DFT results

AgAuSn intermetallic (No. 166) by AM05 → mean density of states in a window of roughly ±0.2 eV centred on E_F 0.310 states/eV per atom
molybdenum nitride (MoN) (No. 194) by HSE12s → mean density of states in a window of roughly ±0.2 eV centred on E_F 0.271 states/eV per atom